DFT results

Compound & Space group & System & Method & γ (r2SCAN, with SOC correction if any) [mJ/(mol K²)] \\
\hline
BaZnGa & P6/mmm, No. 191 & spin-orbit: if heavy & r2SCAN with the coupling to phonons & 7.09 \\